## InBiS, Te substituting for S in a sheet, 1 in 12
r2SCAN+D3(BJ)+SOC results
remark: doubtful: it includes the strain energy of another functional's geometry
energy of substitution: 0.58 eV

## Ta3W (P4/mmm), point defect Ti_W, 1 of 8 replaced
PBEsol results
energy of substitution: 0.25 eV

## Hf3Zr4TiN8 (R-3m), point defect Se_N (next to 3 Hf and 3 Zr), 1 of 16 replaced
OFR2 results
remark: doubtful: it includes the strain energy of another functional's geometry
energy of substitution: 5.13 eV

## Y2ScInN4 (Pmm2), point defect P_N (next to 3 In, 2 Sc and 1 Y), 1 of 16 replaced
r2SCAN+SOC results
remark: doubtful: it includes the strain energy of another functional's geometry
energy of substitution: 1.73 eV

## Li2ZnSnSe4 (Pc), Te substituting for Se (site 2 of 4), 1 in 16
SevenNet-l3i5 (machine-learned potential) results
energy of substitution: 0.56 eV

## Ni6SbTe2 (I4mm), point defect Se_Te (8-fold site), 1 of 8 replaced
HSE06 results
remark: doubtful: it includes the strain energy of another functional's geometry
energy of substitution: 0.14 eV

## ZnTe (P6422), W substituting for Zn, 1 in 12
LDA results
remark: doubtful: it includes the strain energy of another functional's geometry
energy of substitution: 4.70 eV

## HfSnTe4 (Cmc21), Se substituting for Te (site 4 of 4), 1 in 24
HSE06+D3(BJ) results
energy of substitution: -0.33 eV

## Bi3Te2S (P-3m1), point defect Br_S, 1 of 6 replaced
rVV10 results
energy of substitution: -0.40 eV

## VSb2Se4 (P-1), point defect Ti_V (site 1 of 2), 1 of 4 replaced
r2SCAN+rVV10 results
remark: doubtful: it includes the strain energy of another functional's geometry
energy of substitution: -0.24 eV

## HfTaSe (P4/nmm), Nb substituting for Ta, 1 in 8
PET-OMat-S (machine-learned potential) results
remark: doubtful: it includes the strain energy of another functional's geometry
energy of substitution: -0.06 eV

## Hf2NbMo3 (R-3m), Zr substituting for Hf, 1 in 8
r2SCAN results
energy of substitution: 0.08 eV

## LaPdZn11 (P-1), point defect In_Zn (next to 1 Pd and 9 Zn), 1 of 22 replaced
PBEsol results
energy of substitution: 0.22 eV

## Sn3Ge3Si8 (R3m), point defect As_Ge (site 3 of 3), 1 of 9 replaced
PBEsol results
remark: doubtful: it relaxed to a cell whose proportions differ from the given one's by over 8%
energy of substitution: 0.48 eV

## gamma-Fe, point defect Ge_Fe, 1 of 27 replaced
PBEsol results
remark: doubtful
energy of substitution: -0.75 eV

## Ce2Si7 (Cmmm), point defect Sn_Si (4-fold site), 1 of 28 replaced
r2SCAN results
energy of substitution: 0.84 eV

## GaAl2N2P (P1), point defect Sn_Al (site 3 of 4), 1 of 8 replaced
r2SCAN results
energy of substitution: 3.34 eV

## L12 ScGa3, point defect Cd_Ga, 1 of 24 replaced
PET-MAD-S 1.6 (machine-learned potential) results
energy of substitution: 0.47 eV

## CoIn (P6/mmm), point defect Zn_In (site 2 of 2), 1 of 18 replaced
r2SCAN results
remark: doubtful
energy of substitution: 0.16 eV

## ZrRhAl2 (P4/mmm), point defect Ga_Al, 1 of 16 replaced
PET-OMAD-S (machine-learned potential) results
energy of substitution: 0.23 eV

## BaCuBi (P-6m2), point defect Cd_Cu, 1 of 8 replaced
PBEsol results
energy of substitution: 0.04 eV

## YPdZn4 (F-43m), point defect Zr_Y, 1 of 4 replaced
r2SCAN+SOC results
energy of substitution: 0.70 eV

## tetragonal PbTiO3, point defect Re_Pb, 1 of 8 replaced
r2SCAN results
remark: doubtful
energy of substitution: 3.85 eV

## Ba3Ag2 (R-3), point defect Li_Ag, 1 of 12 replaced
optB88-vdW results
remark: doubtful: it includes the strain energy of another functional's geometry
energy of substitution: 0.87 eV